WTi2SnS8 (C2/m, monoclinic); DFT-PBE; density of states N(E) averaged over approximately EF ± 0.4 eV: 0.382 states/eV per atom
Zr2TiN3 (P21/m, monoclinic), (010) in-plane biaxial strain of +2%; PW91; density of states N(E) averaged over approximately EF ± 0.4 eV: 0.378 states/eV per atom
Al8Te3Se2S3 (P4mm, tetragonal), cell parameters taken from In8Te3Se2S3; DFT-PBE (remark: doubtful); density of states N(E) averaged over approximately EF ± 0.4 eV: 0.309 states/eV per atom
Pd7Se2 (P21/c, monoclinic); DFT-PBEsol; density of states N(E) averaged over approximately EF ± 0.4 eV: 0.561 states/eV per atom
Mo3ReSe8 (Pmm2, orthorhombic); SCAN; density of states N(E) averaged over approximately EF ± 0.4 eV: 0.215 states/eV per atom
Mo2CoNiP2 (P-62m, hexagonal); DFT-PBEsol; density of states N(E) averaged over approximately EF ± 0.4 eV: 0.636 states/eV per atom
HfTaMoC3 (C2, monoclinic); WC; density of states N(E) averaged over approximately EF ± 0.4 eV: 0.397 states/eV per atom
TaWMo2Se8 (Pmm2, orthorhombic), (010) in-plane biaxial strain of +2%; PBE+D3(BJ) (remark: doubtful); density of states N(E) averaged over approximately EF ± 0.4 eV: 0.262 states/eV per atom
Ge3Si2C (Cm, monoclinic), +4.5% [001]/[010] shear strain; DFT-PBEsol (remark: doubtful: the cells may differ in a second way, such as a distortion that only some of them made, so their differences needn't come from the stated change); density of states N(E) averaged over approximately EF ± 0.4 eV: 0.103 states/eV per atom; strain energy Es: 4.913 meV per atom
Fe2PtPd (Pmm2, orthorhombic), cell parameters taken from Fe2PtNi; DFT-r2SCAN; density of states N(E) averaged over approximately EF ± 0.4 eV: 0.560 states/eV per atom; near-EF spin polarization: -48.30 %; maximum site-projected spin moment: 3.110 μB
MnFeCoNi9 (P4mm, tetragonal); DFT-PBE; density of states N(E) averaged over approximately EF ± 0.4 eV: 1.064 states/eV per atom; near-EF spin polarization: -51.19 %; maximum site-projected spin moment: 3.233 μB
Ta3MoS8 (Immm, orthorhombic), P = 20 GPa; DFT-PBE; density of states N(E) averaged over approximately EF ± 0.4 eV: 0.482 states/eV per atom
HfPt6Si6 (P6/mmm), at 2.5 GPa; DFT-PBE (remark: doubtful); density of states N(E) averaged over approximately EF ± 0.4 eV: 0.453 states/eV per atom
W3MoGe3Si5 (P4mm, tetragonal), (001) in-plane biaxial strain of +1.2%; WC; density of states N(E) averaged over approximately EF ± 0.4 eV: 0.161 states/eV per atom
MgV2O4 (I41/amd, tetragonal); DFT-r2SCAN; density of states N(E) averaged over approximately EF ± 0.4 eV: 0.453 states/eV per atom
FeBi (Cmcm); DFT-r2SCAN (remark: not the ground state; doubtful: the average over energy may be far from the value at the Fermi level itself, and can even change the other way); density of states N(E) averaged over approximately EF ± 0.4 eV: 0.835 states/eV per atom
Mg2HgIn2Pb (Pm, monoclinic), (010) in-plane biaxial strain of -1%; DFT-PBEsol; density of states N(E) averaged over approximately EF ± 0.4 eV: 0.405 states/eV per atom; average in-plane normal stress (+ tensile, − compressive): -0.763 GPa
Ta5VC3N3 (Imm2); DFT-PBEsol; density of states N(E) averaged over approximately EF ± 0.4 eV: 0.339 states/eV per atom
TiIrO4 (Pmmm, orthorhombic); DFT-PBE; density of states N(E) averaged over approximately EF ± 0.4 eV: 0.266 states/eV per atom
HfZrRe2Si2 (Amm2); optB86b-vdW; density of states N(E) averaged over approximately EF ± 0.4 eV: 0.258 states/eV per atom
Sn2ZnO3 (Cmme, orthorhombic); DFT (LDA); density of states N(E) averaged over approximately EF ± 0.4 eV: 0.059 states/eV per atom
Ti8Si5Ge3 (Pm, monoclinic); DFT (LDA); density of states N(E) averaged over approximately EF ± 0.4 eV: 0.586 states/eV per atom
MoPt2Si3 (Pmc21, orthorhombic); DFT-r2SCAN; density of states N(E) averaged over approximately EF ± 0.4 eV: 0.193 states/eV per atom
FeZn13 (C2/m, monoclinic), +4.5% [100]/[010] shear strain; PW91; density of states N(E) averaged over approximately EF ± 0.4 eV: 0.294 states/eV per atom; strain energy Es: 6.576 meV per atom; shear stress τ: 3.330 GPa
NbMoW2S4Se4 (P-6m2, hexagonal); DFT-PBE; density of states N(E) averaged over approximately EF ± 0.4 eV: 0.230 states/eV per atom
WNiSi (Amm2, orthorhombic), +4.5% [010]/[100] shear strain; DFT-PBEsol; density of states N(E) averaged over approximately EF ± 0.4 eV: 0.616 states/eV per atom
HfTa2Nb4N7 (Cm, monoclinic), (001) in-plane biaxial strain of -0.5%; DFT-PBE; density of states N(E) averaged over approximately EF ± 0.4 eV: 0.363 states/eV per atom; strain energy Es: 0.943 meV per atom; average in-plane normal stress (+ tensile, − compressive): -2.494 GPa
NbSn3Se8 (P-6m2, hexagonal); rev-vdW-DF2; density of states N(E) averaged over approximately EF ± 0.4 eV: 0.502 states/eV per atom
Ru5NiGe3Si3 (Imm2, orthorhombic); rSCAN; density of states N(E) averaged over approximately EF ± 0.4 eV: 0.404 states/eV per atom
Si5C7 (Cm, monoclinic), +1% (010) biaxial strain, out-of-plane dimension fixed; GFN1-xTB (tight binding); density of states N(E) averaged over approximately EF ± 0.4 eV: 0.123 states/eV per atom
ReMoWO9 (P3m1, trigonal); rSCAN; density of states N(E) averaged over approximately EF ± 0.4 eV: 0.139 states/eV per atom
Hf2TiWO8 (Pmmm), +2.4% uniaxial strain along [100]; DFT-PBEsol; density of states N(E) averaged over approximately EF ± 0.4 eV: 0.394 states/eV per atom; near-EF spin polarization: 28.24 %; uniaxial stress (tension positive): 7.555 GPa